SiO2(101) (α-cristobalite, 4.9 single silanols/nm²), band of the bend of OH bonded to Hf and Si (one mode per cell) at the reacting site before the step O-HfI3* + H → O-HfI2* + HI (earlier: HfI4 binds at O-H and loses I as HI), simulation cell of 1.6 nm² by GGA-PBEsol (remark: not checked against measurements) -> absolute IR intensity A per cell (E-field perpendicular to the surface) 100 km/mol